Simulation summary

O vacancy with added F near the amorphous HfO2/amorphous InGaZnO4 interface, a-InGaZnO4 side of interface 1, d = 0.8 Å by HISS (remark: one site in one model; a nearby site is lower; a lower state of another sort isn't counted; includes a wider rearrangement of the stack; a lower structure may be missing; not checked against measurements) → passivation reaction energy at the midgap Fermi level of amorphous InGaZnO4, chemical potential set by F2 molecules (negative if exothermic) -1.81 eV, reaction energy for passivating the defect with HF and liberating 1/2 H2, Fermi level at the middle of the amorphous InGaZnO4 band gap (exothermic negative) 1.23 eV
O vacancy with added 2 F near the interface of HfO2/SiO2 on Si0.75Ge0.25(001) strained to Si, in amorphous SiO2, 0.1 Å from interface 1, where SiO2 meets the top (001) surface of Si0.75Ge0.25 by r²SCAN (remark: one site in one model; not checked against measurements) → ΔE(passivation) with F2 molecules as the source or sink of atoms, for εF at midgap in Si0.75Ge0.25 (negative values exothermic) -8.07 eV, passivation reaction energy (negative if exothermic) from 2 HF, releasing H2 (Fermi level at mid-gap of Si0.75Ge0.25) -2.43 eV
In dangling bond (backed by two As and one O) with added F near the interface of HfO2 on In-terminated InAs(001), d = 0.2 Å into InAs, measured from interface 1 (HfO2 on the upper, cation-terminated (001) face of InAs) by r²SCAN (remark: one site in one model; the site was built around H, so may be tight; a lower structure may be missing; the passivant also bonds to other atoms; not checked against measurements) → ΔE(passivation) with F2 molecules as the source or sink of atoms, for εF at midgap in InAs (negative values exothermic) -3.63 eV, passivation reaction energy (negative if exothermic) from HF, releasing 1/2 H2 (Fermi level at mid-gap of InAs) -0.82 eV
O vacancy with added F near the amorphous Al2O3/amorphous InGaZnO4 interface, a-InGaZnO4 side of interface 2, d = 6.6 Å by r²SCAN (remark: one site in one model; a lower structure may be missing; not checked against measurements) → passivation reaction energy at the midgap Fermi level of amorphous InGaZnO4, chemical potential set by F2 molecules (negative if exothermic) -3.41 eV, reaction energy for passivating the defect with HF and liberating 1/2 H2, Fermi level at the middle of the amorphous InGaZnO4 band gap (exothermic negative) -0.59 eV
N vacancy with added 2 F near the interface of Si3N4 on Si(001), in the silicon, 0.1 Å away from interface 1 by HISS (remark: one site in one model; not checked against measurements) → E(products) − E(reactants) for passivation by atom exchange with molecular F2, with εF at silicon midgap -10.08 eV, passivation reaction energy (negative if exothermic) from 2 HF, releasing H2 (Fermi level at mid-gap of Si) -4.00 eV
Ge dangling bond (backed by three Ge) with added F near the interface of nitrided GeO2 on Ge(001), in the germanium, 0.9 Å away from interface 1 by HISS (remark: one site in one model; the site was built around H, so may be tight; a lower structure may be missing; not checked against measurements) → E(products) − E(reactants) for passivation by atom exchange with molecular F2, with εF at germanium midgap -3.50 eV, ΔE_pass (from HF, 1/2 H2 released, EF at Ge midgap, negative if exothermic) -0.46 eV
an O vacancy with added 2 F near the interface of amorphous SiO2 on amorphous InGaZnO4 (model 2), 1.2 Å into the amorphous InGaZnO4 from interface 1 by r²SCAN (remark: one site in one model; the defect moves or rebonds away from this site; a nearby site is lower; a lower structure may be missing; not checked against measurements) → passivation reaction energy at the midgap Fermi level of amorphous InGaZnO4, chemical potential set by F2 molecules (negative if exothermic) -6.53 eV, ΔE_rxn for passivation from 2 HF releasing H2 (exothermic negative), at mid-gap EF of amorphous InGaZnO4 -0.89 eV
Ga dangling bond (backed by three N) with added F near the interface of SiO2 on the polar faces of Al0.25Ga0.75N, in Al0.25Ga0.75N, 0.6 Å from the metal-polar Al0.25Ga0.75N(0001)/SiO2 interface (no. 1) by HISS (remark: one site in one model; the site was built around H, so may be tight; a lower structure may be missing; the passivant also bonds to other atoms; not checked against measurements) → ΔE(passivation) with F2 molecules as the source or sink of atoms, for εF at midgap in Al0.25Ga0.75N (negative values exothermic) -3.57 eV, passivation reaction energy (negative if exothermic) from HF, releasing 1/2 H2 (Fermi level at mid-gap of Al0.25Ga0.75N) -0.52 eV
Ge dangling bond (backed by two Si and one Ge) with added F near the interface of SiO2 on relaxed Si0.25Ge0.75(001), d_int = 1.4 Å (in Si0.25Ge0.75, from interface #1) by HSE06 (remark: one site in one model; the site was built around H, so may be tight; a lower structure may be missing; not checked against measurements) → ΔE(passivation) with F2 molecules as the source or sink of atoms, for εF at midgap in Si0.25Ge0.75 (negative values exothermic) -3.78 eV, passivation reaction energy (negative if exothermic) from HF, releasing 1/2 H2 (Fermi level at mid-gap of Si0.25Ge0.75) -0.88 eV
O vacancy with added F near the amorphous Al2O3/amorphous InGaZn4O7 interface, a-Al2O3 side of interface 1, d = 0.2 Å by r²SCAN (remark: one site in one model; a nearby site is lower; a lower state of another sort isn't counted; a lower structure may be missing; not checked against measurements) → passivation reaction energy at the midgap Fermi level of amorphous InGaZn4O7, chemical potential set by F2 molecules (negative if exothermic) -4.10 eV, reaction energy for passivating the defect with HF and liberating 1/2 H2, Fermi level at the middle of the amorphous InGaZn4O7 band gap (exothermic negative) -1.28 eV
Se vacancy with added 2 F near the interface of amorphous HfO2 on monolayer WSe2, interface 1, 1.6 Å deep in the monolayer WSe2 by r2SCAN+rVV10 (remark: one site in one model; not checked against measurements) → passivation reaction energy (negative if exothermic) exchanging atoms with F2 molecules (Fermi level at mid-gap of monolayer WSe2) -8.24 eV, passivation reaction energy (negative if exothermic) from 2 HF, releasing H2 (Fermi level at mid-gap of monolayer WSe2) -2.61 eV
Si dangling bond (backed by two Si and one O) with added F near the interface of SiO2 on Si(001) (model 3), in the silicon, 0.8 Å away from interface 2 by HSE06 (remark: one site in one model; the site was built around H, so may be tight; a lower structure may be missing; not checked against measurements) → E(products) − E(reactants) for passivation by atom exchange with molecular F2, with εF at silicon midgap -4.86 eV, ΔE_pass (from HF, 1/2 H2 released, EF at Si midgap, negative if exothermic) -1.95 eV
Ge dangling bond (Ge_3≡Ge•) with added F near the Al2O3/Ge(001) interface, in the germanium, 0.3 Å away from interface 1 with Al2O3, top (001) face by r²SCAN (remark: one site in one model; includes a wider rearrangement of the stack; the site was built around H, so may be tight; a lower structure may be missing; the passivant also bonds to other atoms; not checked against measurements) → E(products) − E(reactants) for passivation by atom exchange with molecular F2, with εF at germanium midgap -3.36 eV, ΔE_pass (from HF, 1/2 H2 released, EF at Ge midgap, negative if exothermic) -0.54 eV
near-interfacial C DB (three back bonds to Si) with added F in a stack of SiO2 on {0001}-oriented 4H-SiC, 0.9 Å inside 4H-SiC from interface 2, SiO2/4H-SiC on the (000-1) C face by HSE06 (remark: one site in one model; the site was built around H, so may be tight; a lower structure may be missing; not checked against measurements) → reaction energy ΔE for passivation with F2 molecules as the atom reservoir (ΔE < 0 if exothermic, EF at midgap in 4H-SiC) -2.56 eV, passivation reaction energy (negative if exothermic) from HF, releasing 1/2 H2 (Fermi level at mid-gap of 4H-SiC) 0.35 eV
O vacancy with added F near the amorphous HfO2/amorphous In2O3 interface, a-HfO2 side of interface 1, d = 0.0 Å by HSE06 (remark: one site in one model; a lower structure may be missing; not checked against measurements) → passivation reaction energy at the midgap Fermi level of amorphous In2O3, chemical potential set by F2 molecules (negative if exothermic) -3.20 eV, reaction energy for passivating the defect with HF and liberating 1/2 H2, Fermi level at the middle of the amorphous In2O3 band gap (exothermic negative) -0.30 eV
O vacancy with added F near the interface of La-doped HfO2/SiO2 on Si(001), 0.2 Å into the amorphous HfO2 from interface 2, the first interface of SiO2 with HfO2 by HISS (remark: one site in one model; includes a wider rearrangement of the stack; a lower structure may be missing; not checked against measurements) → E(products) − E(reactants) for passivation by atom exchange with molecular F2, with εF at silicon midgap -3.86 eV, ΔE_pass (from HF, 1/2 H2 released, EF at Si midgap, negative if exothermic) -0.82 eV
O vacancy with added F near the amorphous HfO2/amorphous InGa3Zn2O8 interface, a-InGa3Zn2O8 side of interface 1, d = 2.5 Å by r²SCAN (remark: one site in one model; includes a wider rearrangement of the stack; a lower structure may be missing; not checked against measurements) → passivation reaction energy at the midgap Fermi level of amorphous InGa3Zn2O8, chemical potential set by F2 molecules (negative if exothermic) -3.33 eV, reaction energy for passivating the defect with HF and liberating 1/2 H2, Fermi level at the middle of the amorphous InGa3Zn2O8 band gap (exothermic negative) -0.52 eV
O vacancy with added F near the amorphous HfO2/amorphous In3GaZn2O8 interface, a-HfO2 side of interface 2, d = 0.0 Å by HISS (remark: one site in one model; includes a wider rearrangement of the stack; a lower structure may be missing; not checked against measurements) → passivation reaction energy at the midgap Fermi level of amorphous In3GaZn2O8, chemical potential set by F2 molecules (negative if exothermic) -3.31 eV, reaction energy for passivating the defect with HF and liberating 1/2 H2, Fermi level at the middle of the amorphous In3GaZn2O8 band gap (exothermic negative) -0.27 eV
missing O atom with 2 F atoms added, near the boundary of amorphous HfO2 on amorphous InGaZn4O7, a-HfO2 side of interface 1, d = 1.8 Å by r²SCAN (remark: one site in one model; the defect moves or rebonds away from this site; a lower structure may be missing; not checked against measurements) → passivation reaction energy at the midgap Fermi level of amorphous InGaZn4O7, chemical potential set by F2 molecules (negative if exothermic) -4.96 eV, ΔE_rxn for passivation from 2 HF releasing H2 (exothermic negative), at mid-gap EF of amorphous InGaZn4O7 0.67 eV
O vacancy with added F near the interface of amorphous Al2O3 on β-Ga2O3(-201), 1.1 Å into the β-Ga2O3 from interface 1 by HSE06 (remark: one site in one model; not checked against measurements) → passivation reaction energy (negative if exothermic) exchanging atoms with F2 molecules (Fermi level at mid-gap of β-Ga2O3) -4.64 eV, passivation reaction energy (negative if exothermic) from HF, releasing 1/2 H2 (Fermi level at mid-gap of β-Ga2O3) -1.74 eV
a Ga dangling bond (backed by three As) with added F near the interface of Al2O3 on In0.5Ga0.5As(110), 0.8 Å into the In0.5Ga0.5As from interface 2, the lower (110) face of In0.5Ga0.5As against Al2O3 by HSE06 (remark: one site in one model; the site was built around H, so may be tight; a lower structure may be missing; a nearby site is lower; a lower state of another sort isn't counted; not checked against measurements) → ΔE(passivation) with F2 molecules as the source or sink of atoms, for εF at midgap in In0.5Ga0.5As (negative values exothermic) -3.52 eV, passivation reaction energy (negative if exothermic) from HF, releasing 1/2 H2 (Fermi level at mid-gap of In0.5Ga0.5As) -0.61 eV
missing O atom with 2 F atoms added, near the boundary of amorphous HfO2 on amorphous SiO2, a-HfO2 side of interface 1, d = 0.3 Å by HISS (remark: one site in one model; a lower structure may be missing; not checked against measurements) → passivation reaction energy at the midgap Fermi level of amorphous HfO2, chemical potential set by F2 molecules (negative if exothermic) -8.58 eV, ΔE_rxn for passivation from 2 HF releasing H2 (exothermic negative), at mid-gap EF of amorphous HfO2 -2.50 eV
an O vacancy with added 2 F near the interface of amorphous Al2O3 on amorphous In3GaZn2O8, 0.4 Å into the amorphous Al2O3 from interface 1 by r²SCAN (remark: one site in one model; a lower structure may be missing; not checked against measurements) → passivation reaction energy at the midgap Fermi level of amorphous In3GaZn2O8, chemical potential set by F2 molecules (negative if exothermic) -5.32 eV, ΔE_rxn for passivation from 2 HF releasing H2 (exothermic negative), at mid-gap EF of amorphous In3GaZn2O8 0.32 eV
Si dangling bond with two Si back bonds and one O back bond near the Si(001)/Al2O3 interface after F addition, bottom interface Si(001)/Al2O3, no. 2, 0.6 Å on the Si side by HSE06 (remark: one site in one model; the site was built around H, so may be tight; a lower structure may be missing; not checked against measurements) → E(products) − E(reactants) for passivation by atom exchange with molecular F2, with εF at silicon midgap -5.22 eV, ΔE_pass (from HF, 1/2 H2 released, EF at Si midgap, negative if exothermic) -2.31 eV